Computed values

With r2SCAN+rVV10, we obtain for the reaction Mo(CO)6 → Mo(CO)5* + CO* at a full inhibitor layer of ethanethiol (bound by EtSH → C2H5S* + ½ H2; 6.1 per nm²), less one molecule per cell, on bare (110) face of tungsten (slab cell with a surface area of 1.48 nm²) (remark: not checked against measurements; the inhibitors move aside, over an unknown barrier; the top may be a constrained point on the way into the layer) an energy of the transition state with respect to the separated reactants of -0.28 eV and a TS energy on the inhibited surface relative to that on the uninhibited surface, each at its best site of 5.32 eV.